MgSiSbAs in I2$_{1}$2$_{1}$2$_{1}$ | PBEsol | E$_{form}$: -0.13 eV per atom
MgCu2F6 in P-31m | vdW-DF-cx (remark: doubtful: it includes the strain energy of another functional's geometry) | E$_{form}$: -2.16 eV per atom
CsRbCdFeH$_{6}$ in P3m1 | LDA (remark: doubtful: it includes the strain energy of another functional's geometry) | E$_{form}$: -0.28 eV per atom
CuHg$_{2}$AlSe$_{4}$ in Cm | PET-OMAD-S (machine-learned potential) | E$_{form}$: -0.36 eV per atom
Zn$_{3}$Sn$_{3}$Se$_{5}$Te in C2/m | PBEsol | E$_{form}$: -0.33 eV per atom
Ir$_{3}$Pt$_{4}$Cu in P4/mmm | vdW-DF-cx (remark: doubtful: it includes the strain energy of another functional's geometry) | E$_{form}$: 0.06 eV per atom
UGe$_{2}$ (uranium digermanide) in Cmmm | PBEsol | E$_{form}$: -0.24 eV per atom [experimental value: formation enthalpy = -20.9 kcal/mol (298 K)]
Mo$_{6}$CoMn$_{2}$Ni$_{3}$ in P4mm | PBEsol | E$_{form}$: 0.07 eV per atom
Sn$_{2}$Sb$_{2}$O$_{7}$ in C2/m | LAK (remark: doubtful: it includes the strain energy of another functional's geometry) | E$_{form}$: -1.43 eV per atom
Sr$_{2}$AuSb in Fm-3m | HSE06 | E$_{form}$: -0.98 eV per atom
CaInSbSe in R3m | HSE06 (remark: doubtful: it includes the strain energy of another functional's geometry) | E$_{form}$: -0.99 eV per atom
LaAgGa in P63/mmc | r²SCAN+D3(BJ) | E$_{form}$: -0.50 eV per atom
La$_{2}$AuCdSi$_{2}$ in P-6m2 | PBEsol | E$_{form}$: -0.69 eV per atom
LuSbO$_{4}$ in I4$_{1}$/amd | N12 | E$_{form}$: -2.23 eV per atom
InAl$_{2}$NAsP in Pm | SevenNet-0 (machine-learned potential) | E$_{form}$: -0.37 eV per atom
MnIr4CuCd2 in P4/mmm | PET-OMat-S (machine-learned potential) | E$_{form}$: 0.22 eV per atom